hexagonal NbTa₃Se₈ (P6̄m2, No. 187), neutral missing Ta atom (v_Ta) (site 2 of 2), 36 atoms per supercell, pure elements as reference by PET-OMAD-S (machine-learned potential) (remark: doubtful: it includes the strain energy of another functional's geometry) => ΔEf 4.12 eV
orthorhombic CuCoFe₂ (Pmmm, No. 47) by EAM (force field) => lowest q = 0 optical phonon frequency ν_opt (minus sign if imaginary) 92.19 cm⁻¹
PtNiSi2 (Pmc21) by LDA => unit-cell parameter a 3.425 Å, b 5.751 Å, c-axis lattice parameter 5.339 Å, ρ_calc 9.787 g/cm³, average distance from each atom to its closest neighbor 2.304 Å, shortest interatomic distance 2.280 Å
trigonal SnSiC₂ (P3m1, No. 156), neutral missing Sn atom (v_Sn) (site 2 of 2), 32-atom host supercell by HSE06 (remark: doubtful: the moment doesn't fit the electron count, so bands are partly filled on this k-mesh) => calculated widest gap in the density of states around EF 0.413 eV, calculated gap between the highest occupied and lowest unoccupied levels 0.000 eV, cell spin magnetic moment 1.5 μ_B, maximum site-projected spin moment 0.365 μ_B
rhombohedral Zr₂Hf₂CN₃ (R3m, No. 160), Zr-site Sc (Sc_Zr) (next to 3 C and 3 N), 1/8 substitution by PET-OMAD-S (machine-learned potential) => substitution energy 0.00 eV
cubic Laves phase Ni₂Hf, Ni-site Pd (Pd_Ni), 1/16 substitution by GGA-PBE => substitution energy -0.01 eV
orthorhombic NiCoGe₂ (Pmc2₁, No. 26), Co-site Fe (Fe_Co), (100) biaxial strain ε∥ = +2% (ordered-cell indexing), 25% Fe by GGA-PBE => density of states N(E) averaged over approximately EF ± 0.4 eV 0.474 states/eV per atom, spin polarization near EF -12.28 %, cell spin magnetic moment 1.259 μ_B, maximum site-projected spin moment 1.024 μ_B
hexagonal Ga₂SeS (P6₃mc, No. 186), ultrathin sheet, 1L nanosheet by HSE06@PBE (remark: doubtful) => ionization potential (IP) 6.71 eV
ThCr2Si2-type LaCo2P2 (I4/mmm), (101) surface, 3.5 Å film by GGA-PBEsol => average distance from each atom to its closest neighbor 2.295 Å, extent of the slab's atomic coordinates along the surface normal 2.361 Å, shortest interatomic distance 2.132 Å
MgSSe4Zn4 (R3m, No. 160), boron-on-zinc substitution (site 2 of 4), 1 out of 12 by GGA-PBEsol => substitution energy 3.52 eV
monoclinic SnGe₂O₆ (C2, No. 5) by GGA-PBE => one-third of the trace of the high-frequency dielectric tensor 3.293, zero-frequency electronic refractive index (directional average) 1.815
tetragonal CoFeMn (I4mm, No. 107), (100)-oriented surface, 5.6-Å-thick slab by r²SCAN => density of states N(E) averaged over approximately EF ± 0.2 eV 0.710 states/eV per atom, spin polarization near EF -34.18 %, maximum site-projected spin moment 3.941 μ_B